Simulation summary

Formula, Symmetry, Theory, Remark, Mixing energy relative to Li3VO4 and Li3SbO4 in the P2/c structure [meV atom⁻¹]
Li6VSbO8, No. 3, B1WC, doubtful: it includes the strain energy of another functional's geometry, 7.307